Calculations on Rh<sub>3</sub>Cu<sub>2</sub>Sb (No. 164) with r²SCAN yield an absorption cross section per unit volume of a small sphere in water from 400 to 700 nm of 15 μm²/μm³ and an absorption cross section per unit volume of a small sphere in water from 700 to 1350 nm of 5.1 μm²/μm³.
Calculations on CaLaB<sub>12</sub> (No. 225) with r²SCAN (remark: metallic, and in good metals electrons carry most of the heat) yield a bulk-to-shear modulus ratio of 1.44, a compressional wave velocity of 9.50 km/s, a transverse elastic wave velocity v<sub>t</sub> of 5.71 km/s, an average sound speed v<sub>avg</sub> of 6.31 km/s, a θ<sub>D</sub> of 868 K and a minimal lattice thermal conductivity (k<sub>min</sub>) of 2.5 W/mK.
With r²SCAN+rVV10, we obtain for RbLuZnS3 (Cmcm) a m<sub>e</sub>* of 0.59 m_0.
With r²SCAN, we obtain for WPt<sub>6</sub>Au (No. 123) a (ρλ)_max (worst transport axis) of 24.5 ×10⁻¹⁶ Ω m².
With r²SCAN+rVV10, we obtain for MnP<sub>2</sub>S<sub>6</sub> (No. 146) a C<sub>15</sub> of 2.5 GPa.
Calculations on La<sub>5</sub>Mg<sub>4</sub>In<sub>4</sub> (No. 87) with r²SCAN yield a bare plasma frequency ω<sub>pl</sub> of 2.11 eV, a square root of the mean-square Fermi velocity of 2.92 ×10⁵ m/s, an electrical resistivity times electron MFP of 35.3 ×10⁻¹⁶ Ω m², a plasma frequency along the direction where it is lowest of 1.94 eV, a plasma frequency along the direction where it is highest of 2.42 eV and a product of resistivity and electron mean free path along the most favourable axis of 27.6 ×10⁻¹⁶ Ω m².
With r²SCAN shifted to the HSE06 gap, we obtain for K2UTiN4 (P2/m) a refractive index along c* at a wavelength of 589 nm of 2.35, a refractive index for 589 nm light polarised parallel to the b-axis of 3.02 and a refractive index n along [100] at λ = 589 nm of 3.36.
Calculations on Ni<sub>3</sub>Pt<sub>4</sub>Si (No. 139) with r²SCAN yield a total DOS at the Fermi energy calculated with SOC of 0.97 per eV per atom and a cohesive energy per atom with spin-orbit coupling (SOC) of 5.14 eV/atom.
With r²SCAN, we obtain for Y<sub>2</sub>MoCoSi<sub>2</sub>C (No. 8) an imaginary part of the interband dielectric function at 3 eV of 13 and an imaginary part of the interband dielectric function at 5 eV of 8.1.
Calculations on KCa<sub>2</sub>Br<sub>5</sub> (No. 71) with r²SCAN+rVV10 shifted to the HSE06 gap yield a refractive index n along [100] at λ = 589 nm of 1.82, a refractive index for 589 nm light polarised parallel to the b-axis of 1.84 and a refractive index n<sub>c</sub> at 589 nm of 1.85.
With r²SCAN, we obtain for Cr2FeCo9 (P4/mmm) a m(Cr) of -2.81 Bohr magnetons and a m(Fe) of 3.02 Bohr magnetons.
Calculations on PuPt<sub>3</sub> (No. 221) with r²SCAN yield an absorption cross section per unit volume of a small sphere in water from 400 to 700 nm of 6.6 μm²/μm³ and an absorption cross section per unit volume of a small sphere in water from 700 to 1350 nm of 2.4 μm²/μm³.
Calculations on LaCu2Sn2 (I4/mmm) with r²SCAN yield an unsigned quadrupole coupling constant (QCC) of Cu of 8.02 MHz, a highest zero-field quadrupole resonance frequency of the Cu nuclei of 4.01 MHz, a V<sub>zz</sub>(Sn) of 12.0 ×10²¹ V/m² and an EFG asymmetry parameter η at the Sn site of 0.00.
Calculations on C<sub>12</sub>H<sub>14</sub>N<sub>2</sub>O<sub>3</sub>S<sub>3</sub> (No. 2) with r²SCAN+rVV10 yield an energy above the convex hull of 206 meV atom⁻¹, a cohesive energy (E<sub>coh</sub>) of 4.69 eV/atom and a crystal density of 1.67 g cm⁻³.
With r²SCAN, we obtain for Sc<sub>6</sub>GeTe<sub>2</sub> (No. 62) an average Sc Bader charge of 0.96 e, an average Ge Bader charge of -2.45 e and an average Te Bader charge of -1.65 e.
Calculations on Ba2CuZnSb2F14 (C2/c) with r²SCAN yield a net magnetization of 0.05 μB/atom.
With r²SCAN, we obtain for La<sub>3</sub>MnIn<sub>3</sub>Ge<sub>2</sub> (No. 189) a d(log moment)/d(log volume) of 0.44 and a bulk modulus of 65.1 GPa.
Calculations on EuMn<sub>2</sub>P<sub>2</sub> (No. 164) with r²SCAN+U yield a paramagnetic Curie temperature θ<sub>p</sub> of -724 K.
With r²SCAN+rVV10, we obtain for Ba2In3Bi5 (Ibam) a DOS at the Fermi level of 0.34 per eV per atom.
Calculations on Y<sub>4</sub>Cu<sub>3</sub>Zn (No. 47) with r²SCAN yield an imaginary part of the interband dielectric function at 3 eV of 7.5 and an imaginary part of the interband dielectric function at 5 eV of 7.4.
Calculations on Mn<sub>3</sub>Ni<sub>12</sub>Sn (No. 123) with r²SCAN yield a magnitude of the Mn spin magnetic moment with spin-orbit coupling of 3.56 Bohr magnetons and a total spin magnetization with SOC of 17.68 μB per formula unit.
Calculations on LiAlAs2O7 (C2) with r²SCAN yield an Al 3p electron count per atom (filled states) of 0.7, an occupied Al 3p band centre relative to the VBM of -4.55 eV, an As 4s electron count per atom (filled states) of 0.5, an occupied As 4s band centre relative to the VBM of -8.93 eV, an As 4p electron count per atom (filled states) of 1.2 and an occupied As 4p band centre relative to the VBM of -4.97 eV.
With r²SCAN, we obtain for La<sub>4</sub>Ge<sub>2</sub>Te (No. 122) a m(La) of 0.15 Bohr magnetons.
With r²SCAN, we obtain for NiZn<sub>2</sub> (No. 63) an absorption cross section per unit volume of a small sphere in water from 400 to 700 nm of 17 μm²/μm³ and an absorption cross section per unit volume of a small sphere in water from 700 to 1350 nm of 4.5 μm²/μm³.